{"compound": "PdO2", "space_group": "R-3m", "method": "r²SCAN+rVV10", "shortest Pd–O distance [Å]": 2.01}
{"compound": "Hf2O", "space_group": "Pnnm", "method": "r2SCAN meta-GGA", "cell volume per atom [Å³ per atom]": 15}
{"compound": "IrGa2Sn", "space_group": "Cmcm", "method": "r2SCAN meta-GGA", "elastic modulus c44 [GPa]": 50.6, "elastic modulus c55 [GPa]": 64.6, "elastic modulus c66 [GPa]": 30.3}
{"compound": "BaLa4Sb5", "space_group": "Immm", "method": "r²SCAN+rVV10", "mean imaginary dielectric constant ε₂ due to interband transitions at wavelengths of 800 to 2500 nm": 9.3}
{"compound": "Ni3Cu2Al", "space_group": "P-3m1", "method": "r2SCAN meta-GGA", "mean Ni Bader volume [Å^3]": 12.7, "mean Cu Bader volume [Å^3]": 11.6, "mean Al Bader volume [Å^3]": 5.4}
{"compound": "Sc3Mn2PdGe3", "space_group": "Amm2", "method": "r2SCAN meta-GGA", "elastic modulus c11 [GPa]": 171, "elastic modulus c12 [GPa]": 58.1, "elastic modulus c13 [GPa]": 82.2, "elastic modulus c22 [GPa]": 172, "elastic modulus c23 [GPa]": 65.2, "elastic modulus c33 [GPa]": 179}
{"compound": "Ca2Ir3O8", "space_group": "C2/m", "method": "r2SCAN meta-GGA", "elastic modulus c11 [GPa]": 174, "elastic modulus c12 [GPa]": 83.6, "elastic modulus c13 [GPa]": 99.8, "elastic modulus c22 [GPa]": 280, "elastic modulus c23 [GPa]": 115, "elastic modulus c33 [GPa]": 217}
{"compound": "HfMn2", "space_group": "R-3m", "method": "r2SCAN meta-GGA", "σ_abs/V for a small spherical nanoparticle in water at λ = 400–700 nm [μm²/μm³]": 13, "σ_abs/V for a small spherical nanoparticle in water at λ = 700–1350 nm [μm²/μm³]": 4.6}
{"compound": "Cs2LiFe3F12", "space_group": "R-3m", "method": "r²SCAN+U", "theoretical minimum direct band gap [eV]": 3.15}
{"compound": "ScAu2Zn", "space_group": "P4/mmm", "method": "r2SCAN meta-GGA", "ε′(633 nm)": -5.3, "imaginary part of the dielectric constant at a wavelength of 633 nm": 11}
{"compound": "Ti8CN7", "space_group": "Fm-3m", "method": "r2SCAN meta-GGA", "bare conduction-electron plasma energy Ep [eV]": 6.02, "lowest bulk plasmon energy [eV]": 2.38, "width of the transparent window on the high-energy side of the plasmon [eV]": 0.00, "plasmonic FOM (−Re ε/Im ε) at 633 nm": 2.6, "solar absorptance of an opaque sample [%]": 29, "daylight transmittance of a 10 nm film [%]": 73}
{"compound": "CoBPO4(OH)2", "space_group": "P3_121", "method": "r²SCAN+U", "P 3p orbital occupancy per atom": 1.1, "centre of gravity of the occupied P 3p states with respect to the top of the valence band [eV]": -6.18, "O 2p orbital occupancy per atom": 5.0, "centre of gravity of the occupied O 2p states with respect to the top of the valence band [eV]": -3.94}